{"compound": "gaseous SiH3(nBu)", "system": "name: butylsilane", "method": "binary-encounter-Bethe (BEB) theory on G0W0 levels//ωB97X-D3(BJ)", "remark": "this method missed its lab check", "maximum total EI cross section [Å²]": 16.3}
{"compound": "gaseous Hf(SiH3)(NMe2)3", "system": "name: tris(dimethylamido)(silyl)hafnium", "method": "binary-encounter-Bethe (BEB) theory on Hartree-Fock orbitals with an ωB97M-V threshold", "remark": "not checked against measurements", "maximum total EI cross section [Å²]": 31.5, "position of the maximum in the electron ionisation cross-section [eV]": 72}
{"compound": "gaseous SeOCl", "system": "name: chlorooxoselenium", "method": "binary-encounter-Bethe (BEB) theory on Hartree-Fock orbitals with an ωB97M-V threshold", "remark": "this method missed its lab check", "maximum total EI cross section [Å²]": 7.65}
{"compound": "gaseous GeBrI3", "system": "name: bromotriiodogermane", "method": "binary-encounter-Bethe (BEB) theory on Hartree-Fock orbitals with an ωB97M-V threshold", "remark": "this method missed its lab check", "maximum total EI cross section [Å²]": 21.7}
{"compound": "gaseous TiF3(NH3)", "system": "name: amminetrifluorotitanium", "method": "binary-encounter-Bethe (BEB) theory on G0W0 levels//ωB97X-D3(BJ)", "remark": "not checked against measurements", "maximum total EI cross section [Å²]": 10.3, "position of the maximum in the electron ionisation cross-section [eV]": 104}
{"compound": "gaseous Al(vinyl)3", "system": "name: trivinylaluminium", "method": "binary-encounter-Bethe (BEB) theory on Hartree-Fock orbitals with an ωB97M-V threshold", "remark": "this method missed its lab check", "maximum total EI cross section [Å²]": 18.1}
{"compound": "gaseous RhF2(NH2)", "system": "name: amidodifluororhodium", "method": "binary-encounter-Bethe (BEB) theory on G0W0 levels//ωB97X-D3(BJ)", "remark": "not checked against measurements; a ground state's spin is unsure", "maximum total EI cross section [Å²]": 10.9, "position of the maximum in the electron ionisation cross-section [eV]": 95}
{"compound": "gaseous TiCl(OMe)3", "system": "name: chlorotrimethoxotitanium", "method": "binary-encounter-Bethe (BEB) theory on G0W0 levels//ωB97X-D3(BJ)", "remark": "not checked against measurements", "maximum total EI cross section [Å²]": 21.5, "position of the maximum in the electron ionisation cross-section [eV]": 80}
{"compound": "gaseous WF4(OH)", "system": "name: tetrafluoro(hydroxo)tungsten", "method": "binary-encounter-Bethe (BEB) theory on G0W0 levels//ωB97X-D3(BJ)", "remark": "not checked against measurements", "maximum total EI cross section [Å²]": 10.9, "position of the maximum in the electron ionisation cross-section [eV]": 109}
{"compound": "gaseous Sn(NEtMe)", "system": "name: (ethylmethylamido)tin", "method": "binary-encounter-Bethe (BEB) theory on G0W0 levels//ωB97X-D3(BJ)", "remark": "this method missed its lab check", "maximum total EI cross section [Å²]": 16.6}
{"compound": "gaseous RhH(chd)", "system": "name: (1,3-cyclohexadiene)hydridorhodium", "method": "binary-encounter-Bethe (BEB) theory on G0W0 levels//ωB97X-D3(BJ)", "remark": "not checked against measurements", "maximum total EI cross section [Å²]": 24.0, "position of the maximum in the electron ionisation cross-section [eV]": 71}
{"compound": "gaseous OsMe", "system": "name: methylosmium", "method": "binary-encounter-Bethe (BEB) theory on G0W0 levels//ωB97X-D3(BJ)", "remark": "not checked against measurements", "maximum total EI cross section [Å²]": 11.3, "position of the maximum in the electron ionisation cross-section [eV]": 62}
{"compound": "gaseous AlMe2", "system": "name: dimethylaluminium", "method": "binary-encounter-Bethe (BEB) theory on Hartree-Fock orbitals with an ωB97M-V threshold", "remark": "this method missed its lab check", "maximum total EI cross section [Å²]": 9.81}
{"compound": "gaseous SeOF", "system": "name: fluorooxoselenium", "method": "binary-encounter-Bethe (BEB) theory on G0W0 levels//ωB97X-D3(BJ)", "remark": "this method missed its lab check", "maximum total EI cross section [Å²]": 6.14}
{"compound": "gaseous BiPh2", "system": "name: diphenylbismuth", "method": "binary-encounter-Bethe (BEB) theory on Hartree-Fock orbitals with an ωB97M-V threshold", "remark": "this method missed its lab check", "maximum total EI cross section [Å²]": 29.5}
{"compound": "gaseous SiOFBr", "system": "name: bromofluorooxosilicon", "method": "binary-encounter-Bethe (BEB) theory on G0W0 levels//ωB97X-D3(BJ)", "remark": "this method missed its lab check", "maximum total EI cross section [Å²]": 8.84}